Calculated properties

6H-SiC, +1.6% biaxial strain in the (0001) plane, other dimensions held
functional: PBE
energy difference ΔE with respect to the unstrained lattice: 8.670 meV atom⁻¹
half-trace of the in-plane stress tensor (compression negative): 8.763 GPa

MnFe2PdB2 (space group Cmm2, orthorhombic), +3% biaxial strain in the (100) plane
functional: PBEsol
remark: doubtful
energy difference ΔE with respect to the unstrained lattice: 22.02 meV atom⁻¹

Mg2CdZnO4 (space group Pm, monoclinic), -0.8% biaxial strain in the (001) plane
functional: MACE-MPA-0 (machine-learned potential)
energy difference ΔE with respect to the unstrained lattice: 0.759 meV atom⁻¹
half-trace of the in-plane stress tensor (compression negative): -1.147 GPa

HgCd3S2Se2 (space group P3m1), +2% biaxial strain in the (0001) plane, other dimensions held
functional: r2SCAN
energy difference ΔE with respect to the unstrained lattice: 7.433 meV atom⁻¹
half-trace of the in-plane stress tensor (compression negative): 2.304 GPa

Ba2ZrTiO6 (space group Pmm2, orthorhombic), -0.75% biaxial strain in the (001) plane
functional: AM05
remark: doubtful: it includes the strain energy of another functional's geometry
energy difference ΔE with respect to the unstrained lattice: -2.688 meV atom⁻¹

Ga3AlN4 (space group P3m1), +0.5% biaxial strain in the (0001) plane
functional: GFN1-xTB (tight binding)
energy difference ΔE with respect to the unstrained lattice: 0.422 meV atom⁻¹
half-trace of the in-plane stress tensor (compression negative): 1.044 GPa

Si2GeO6 (space group C2), +0.8% biaxial strain in the (010) plane
functional: rigid-ion Morse (force field)
energy difference ΔE with respect to the unstrained lattice: 0.477 meV atom⁻¹
half-trace of the in-plane stress tensor (compression negative): 0.681 GPa

ZrTi3O8 (space group Cm), -3% biaxial strain in the (100) plane
functional: MACE-MPA-0+D3(BJ) (machine-learned potential)
energy difference ΔE with respect to the unstrained lattice: 18.83 meV atom⁻¹
half-trace of the in-plane stress tensor (compression negative): -8.019 GPa

Li2CoGeO4 (space group P2/m, monoclinic), +2% uniaxial strain along [010]
functional: PET-OMat-S (machine-learned potential)
energy difference ΔE with respect to the unstrained lattice: 2.611 meV atom⁻¹
uniaxial stress σ (positive in tension): 4.495 GPa

SrTiO3 (space group Amm2, orthorhombic), +0.8% uniaxial strain along [100]
functional: PET-MAD-S 1.6 (machine-learned potential)
energy difference ΔE with respect to the unstrained lattice: 0.620 meV atom⁻¹
uniaxial stress σ (positive in tension): 2.083 GPa

SiGe (space group R-3m, rhombohedral), +3% biaxial strain in the (10-10) plane
functional: Tersoff (force field)
energy difference ΔE with respect to the unstrained lattice: 20.67 meV atom⁻¹
half-trace of the in-plane stress tensor (compression negative): 4.970 GPa

NiO, isolated sheet, -0.75% biaxial strain in its plane
functional: rigid-ion Morse (force field)
energy difference ΔE with respect to the unstrained lattice: 2.502 meV atom⁻¹
avg. in-plane σ_2D (tension > 0): -1.359 N/m